- amorphous SiO₂ with 4.1 Si-CH₃ groups/nm², F atom (bonded to Si of the surface) of reacted hexafluorobutadiene (split into C5H3F5 (with CH3 from the slab, with no bond to the surface) and F (on Si)), θ = 0.69 nm⁻²: HSE06 ΔSCF on r²SCAN+rVV10 geometries (remark: not checked against measurements; one small patch, and a learned potential made the glass; other products may be lower) EB(F 1s) − EB(F 1s of gaseous C₄F₆, site bonded to C at 1.35 Å) -1.46 eV
- oxidation by aqueous H₂O₂ of the Si–Si bond in silicon modeled as a Si(OH)₂F–SiH₃ cluster, 3 additional explicit water molecules, 1 M etchant, stepwise oxidation: ωB97M-V/SMD//B3LYP-D4 (remark: this method missed its lab check) ΔEel(separated reactants → reactant complex) -42.8 kJ/mol, electronic energy of TS1 (Si–O bond formation and H transfer) relative to the separated reactants -14.0 kJ/mol, E_elec rel. to isolated reactants (INT, adduct) -16.1 kJ/mol, electronic energy of the second transition state relative to the separated reactants (Si-O forms, Si-Si breaks, O-O breaks and H transfer) 23.5 kJ/mol, electronic energy change from the isolated reactants to the product complex -598.4 kJ/mol
- CaAl₂ (space group Fd3̄m), point defect Alᵢ, in an interstitial hole (non-split), lowest formation energy among the sites found: RPBE + dilute-defect thermodynamics (remark: not checked against measurements) apparent defect formation energy at 300 °C, stoichiometric composition 2.77 eV, Arrhenius formation energy at 300 °C in Al-rich material (0.2 at.% excess Al) 2.37 eV, Arrhenius formation energy at 300 °C in Ca-rich material (0.2 at.% excess Ca) 3.33 eV
- gaseous MoO2Cl(OtBu), name: (tert-butoxo)chlorodioxomolybdenum: ωB97M-V//ωB97X-D3(BJ) (remark: not checked against measurements) IP_vert 10.97 eV, AIE 10.04 eV, EA_v 1.06 eV, adiabatic electron affinity EA_ad 2.03 eV, first VDE of the corresponding monoanion 2.76 eV